r2SCAN+rVV10 gives the ReWS₃Br(001) surface in No. 2 a surface energy γ of 0.17 J m-2.